DFT results

Calculations on gold replacing aluminum in wurtzite aluminium nitride (charge +1, spin 3/2, about C3v symmetry, nucleus: Au with 4 N at 2.11 to 2.12 Å, part of the defect and with the most spin) with DFT-HSE06 (remark: transition-metal guests' couplings missed their lab check; the orbital term is left out, and may be large) yield a ¹⁹⁷Au principal hyperfine coupling constant of smallest magnitude of -133 MHz, a middle-magnitude ¹⁹⁷Au hyperfine A-tensor eigenvalue of -133 MHz, a ¹⁹⁷Au principal hyperfine coupling constant of largest magnitude of -135 MHz and a core contribution to the ¹⁹⁷Au Fermi-contact term (A1c) of -36.6 MHz.